* Ta(110) with a terrace Cl density of 3.3 per nm², etch step *TaOCl + *Cl → TaOCl2(g) (the Ta is an adatom, and takes Cl from the terrace), 1.23 nm² cell: r2SCAN+rVV10 Ta-Cl distance at the transition state (a bond that the reaction forms) 2.76 Å, Ta-Cl distance at the transition state (a bond that the reaction breaks, shorter of two) 3.40 Å, Ta-Cl distance at the transition state (a bond that the reaction breaks, longer of two) 4.75 Å, lower bound on the transition state's imaginary frequency 76 cm-1